First-principles data

amorphous 1:1:2 indium-gallium-zinc oxide, O atom (neighbours Ga at 1.81 Å (which has 4 O), Zn at 1.95 Å (4 O), In at 2.06 Å (4 O); 2.77 Å from the defect) at an O vacancy holding one H (charge 0; as H on metal; the missing O was bonded to 2 Ga and 1 Zn; nearest metals In at 1.9 Å, Zn at 2.2 Å, Ga at 2.7 Å, In at 3.0 Å and Ga at 3.1 Å)
functional: HSE06 on r2SCAN geometries
remark: not checked against measurements; a learned potential made the glass; it may ionize in a larger cell; this form is never the stable one in HSE06
oxygen-17 isotropic hyperfine coupling (HFC): -70.4 MHz
smallest-magnitude principal value of the ¹⁷O hyperfine tensor: -56.1 MHz
¹⁷O HFC tensor principal value of intermediate magnitude: -56.4 MHz
principal ¹⁷O hyperfine coupling constant of largest magnitude: -98.8 MHz

amorphous Ga-Zn oxide (Ga:Zn = 1:5), O atom (neighbours Zn at 1.92 Å (which has 3 O), Zn at 1.94 Å (4 O), Zn at 1.97 Å (4 O), Zn at 2.04 Å (5 O); 2.49 Å from the defect) at interstitial H (charge 0; as H on metal; nearest metals Zn at 1.8 Å, Zn at 1.8 Å, Zn at 2.6 Å, Zn at 2.7 Å and Zn at 3.1 Å)
functional: HSE06 on r2SCAN geometries
remark: a learned potential made the glass; the structure isn't a minimum in HSE06; this form is never the stable one in HSE06
oxygen-17 isotropic hyperfine coupling (HFC): -10.3 MHz
smallest-magnitude principal value of the ¹⁷O hyperfine tensor: 19.1 MHz
¹⁷O HFC tensor principal value of intermediate magnitude: 19.6 MHz
principal ¹⁷O hyperfine coupling constant of largest magnitude: -69.5 MHz